DFT results

r2SCAN+rVV10 with HSE06 band edges predicts that the K (110)/AlN (10−10) (wurtzite structure) interface has an electron barrier of 2.34 eV.

r2SCAN+rVV10 with HSE06 band edges predicts that an IrTe2 contact to single-layer ZrS3 (remark: this method failed a lab check: a barrier's change between two contacts, against spectra) has an electron barrier of 0.406 eV and a hole barrier of 1.618 eV.

r2SCAN with HSE06 band edges predicts that YGa6 on AlGaN2(10-10) (remark: this method failed its lab check) has an electron barrier of 1.63 eV and a hole barrier of 2.56 eV.

r2SCAN+rVV10 with HSE06 band edges predicts that Ni (111) on top of YOF (0001) (remark: this method failed a lab check: a barrier's change between two metals on one substrate) has an electron barrier of 2.92 eV and a hole barrier of 3.73 eV.

r2SCAN+rVV10 with HSE06 band edges predicts that the Ir (001)/HfSiO4 (100) (zircon structure) interface has an electron barrier of 3.13 eV.

r2SCAN with HSE06 band edges gives Zr5Ge3 on InGaP2(110) (remark: this method failed its lab check) an electron barrier of 0.87 eV and a hole barrier of 0.86 eV.

r2SCAN with HSE06 band edges gives a NbCr2 contact to diamond (001) (remark: this method failed its lab check) an electron barrier of 3.96 eV and a hole barrier of 1.34 eV.

HSE gives substitutional As on the P site at the Au(001)/InP(001) interface (1.43×10¹⁴ per cm²) (remark: an idealized interface; the same calculation in r2SCAN failed its lab check on Si and Ge) an electron barrier of 0.46 eV and a hole barrier of 0.89 eV.

r2SCAN with HSE06 band edges gives a Lu contact to 6H-SiC (000-1) (remark: this method failed its lab check) an electron barrier of 1.14 eV and a hole barrier of 1.77 eV.

r2SCAN+rVV10 with HSE06 band edges gives a TiSe2 contact to single-layer SnSe (remark: this method failed a lab check: a barrier's change between two contacts, against spectra) an electron barrier of 1.526 eV and a hole barrier of 0.019 eV.

r2SCAN+rVV10 with HSE06 band edges predicts that the Rh (001)/HfO2 (111) (baddeleyite structure) interface has an electron barrier of 2.34 eV.

r2SCAN+rVV10 with HSE06 band edges predicts that the CoAl (110)/Zr-terminated SrZrO3 (101) (orthorhombic perovskite structure) interface has an electron barrier of 2.12 eV.

r2SCAN with HSE06 band edges predicts that Nb3Au2 on diamond(110) (remark: this method failed its lab check) has an electron barrier of 4.36 eV and a hole barrier of 0.94 eV.

r2SCAN+rVV10 with HSE06 band edges gives ErMg (111) on top of AcBr3 (10-10) (remark: this method failed a lab check: a barrier's change between two metals on one substrate; 4f levels left out) an electron barrier of 0.44 eV and a hole barrier of 4.49 eV.

r2SCAN with HSE06 band edges gives YCu5 on AlAs(110) (remark: this method failed its lab check) an electron barrier of 0.65 eV and a hole barrier of 1.34 eV.

r2SCAN+rVV10 with HSE06 band edges predicts that Cmcm CaAg(010) on P63mc BeO(0001)A (remark: this method failed a lab check: a barrier's change between two metals on one substrate) has an electron barrier of 3.70 eV and a hole barrier of 5.89 eV.